{"formula": "diamond cubic Si", "sg": "Fd-3m", "case": "Au on Si's site next to interstitial F, charge +1, spin 1/2, about Cs symmetry, nucleus: Si with 3 Si at 2.33 to 2.36 Å and 1 Au at 2.44 Å, 4.18 Å from the atom with the most spin, mean of 2 alike", "xc": "r2SCAN on HSE06 geometries", "Voronoi atomic spin population ρ [electrons]": 0.078}
{"formula": "Si2N2O", "sg": "Cmc21", "case": "O on N's site next to a vacancy of N, charge -1, spin 1/2, about C1 symmetry, nucleus: Si with 1 O at 1.64 Å and 3 N at 1.69 to 1.75 Å, 3.31 Å from the atom with the most spin", "xc": "PBEsol on HSE06 geometries", "Voronoi atomic spin population ρ [electrons]": 0.023}
{"formula": "4H-SiC", "sg": "P63mc", "case": "Zn on Si's site, 4H polytype, charge 0, spin 1, on the hexagonal site of Si, about Cs symmetry, nucleus: Si with 4 C at 1.87 to 1.90 Å, 1.87 Å from the atom with the most spin", "xc": "r2SCAN on HSE06 geometries", "Voronoi atomic spin population ρ [electrons]": 0.006}
{"formula": "alpha-quartz silicon dioxide", "case": "Si-site vacancy next to a Li interstitial, charge -2, spin 1/2, about C1 symmetry, nucleus: Si with 4 O at 1.61 to 1.62 Å, 4.21 Å from the atom with the most spin", "xc": "HSE06", "remark": "HSE06, which gave the structure, may spread the hole too far", "Voronoi atomic spin population ρ [electrons]": 0.001, "p contribution to the site's PAW-sphere spin magnetisation [electrons]": 0.001}
{"formula": "monoclinic hafnium dioxide", "sg": "P21/c", "case": "F substituting for O next to a F interstitial, charge +1, spin 1/2, on the O site with 3 Hf at a mean 2.08 Å, about C1 symmetry, nucleus: Hf with 7 O at 2.06 to 2.20 Å, 2.16 Å from the atom with the most spin", "xc": "r2SCAN on HSE06 geometries", "remark": "a lower, rearranged state exists", "Voronoi atomic spin population ρ [electrons]": -0.015}
{"formula": "β-trisilicon tetranitride", "case": "Cr substituting for Si, charge -2, spin 2, about Cs symmetry, nucleus: Si with 4 N at 1.64 to 1.76 Å, 2.93 Å from the atom with the most spin, mean of 2 alike", "xc": "r2SCAN on HSE06 geometries", "Voronoi atomic spin population ρ [electrons]": 0.033}
{"formula": "zinc-blende SiGe", "sg": "F-43m", "case": "vacancy of Ge next to a vacancy of Si, an ordered alloy, charge -2, spin 1, about Cs symmetry, nucleus: Si with 4 Ge at 2.40 to 2.42 Å, 2.42 Å from the atom with the most spin, mean of 2 alike", "xc": "PBEsol on HSE06 geometries", "remark": "not a gapped ground state in this method", "Voronoi atomic spin population ρ [electrons]": 0.040}
{"formula": "Ge (germanium)", "case": "divacancy (V2), at the measured lattice, charge -3, spin 1/2, about C1 symmetry, nucleus: Ge with 3 Ge at 2.48 to 2.50 Å, 3.34 Å from the atom with the most spin", "xc": "r2SCAN on HSE06 geometries", "remark": "probably depends on the cell's size; sensitive to the k-mesh", "Voronoi atomic spin population ρ [electrons]": 0.037}
{"formula": "monoclinic zirconium oxide", "sg": "P21/c", "case": "Si substituting for Zr, charge +1, spin 1/2, about C1 symmetry, nucleus: Si with 4 O at 1.62 to 1.70 Å, part of the defect, 3.35 Å from the atom with the most spin", "xc": "r2SCAN on HSE06 geometries", "Voronoi atomic spin population ρ [electrons]": -0.001}
{"formula": "rutile TiO2", "sg": "P42/mnm", "case": "Al on Ti's site, charge 0, spin 1/2, about C1 symmetry, nucleus: O with 2 Ti at 1.92 to 1.94 Å and 1 Al at 1.94 Å, 2.7 Å from the atom with the most spin", "xc": "r2SCAN on HSE06 geometries", "Voronoi atomic spin population ρ [electrons]": 0.030}